Computed values

ordered Hf₀.₅Zr₀.₅O₂ [P2₁], gold at an interstitial site, atomically ordered alloy by r2SCAN (remark: this charge state isn't settled) => nearest-neighbour Au–Zr distance, charge state -3 2.42 angstrom